[r2SCAN+rVV10] La3CaSb4 in Pm-3m, No. 221: modulus of rigidity (G) = 20.8 GPa, modulus of elasticity in tension = 55.1 GPa, ν = 0.33, D_calc = 5.71 g cm⁻³, bulk modulus = 52.5 GPa, elastic anisotropy (universal index) = 3.8
[r2SCAN+rVV10 shifted to the HSE06 gap] C10H10O12Zn2 in P2_1/c, No. 14: refractive index (589 nm, 24° from c) = 1.58, real part of the refractive index at 589 nm with the electric field 50° off the a axis = 1.78, index of refraction for b-polarized light (589 nm) = 1.82
[r2SCAN] InZn3Sr2Ge4 in P-4m2, No. 115: product of resistivity and electron mean free path along the least favourable axis = 328 ×10⁻¹⁶ Ω m²
[r2SCAN] PtBaGe2Si in I4mm, No. 107: plasma energy ħω_p = 4.80 eV, root-mean-square Fermi velocity = 7.57 ×10⁵ m/s, ρλ = 17.0 ×10⁻¹⁶ Ω m², minimum unscreened plasma frequency = 4.32 eV, maximum Drude plasma frequency = 5.03 eV, figure of merit ρλ along the optimal transport axis = 16.0 ×10⁻¹⁶ Ω m²
[r2SCAN] GaCo2Sr in R-3m, No. 166: reflectance at 450 nm = 48 %, reflectance at 550 nm = 48 %, reflectance at 633 nm = 49 %, reflectance at 650 nm = 50 %
[r2SCAN] PdAl4Si in I41/amd (remark: metallic, and in good metals electrons carry most of the heat): electronic thermal conductivity from the Wiedemann–Franz law at room temperature = 31 W m⁻¹ K⁻¹, Pugh's ductility index (B/G) = 2.17, longitudinal sound velocity vL = 6.53 km/s, transverse elastic wave velocity vt = 3.49 km/s, average sound speed v_avg = 3.89 km/s, θD = 448 K, minimal lattice thermal conductivity (k_min) = 1.1 W m⁻¹ K⁻¹
[HSE06] CoPtF6 in P-31c: largest sphere-integrated Co moment magnitude = 2.66 μ_B
[r2SCAN] ThCuKS3 in Cmcm, No. 63: average net Bader charge per K atom = 0.84 e, average net Bader charge per Cu atom = 0.42 e, average net Bader charge per Th atom = 2.33 e, average net Bader charge per S atom = -1.20 e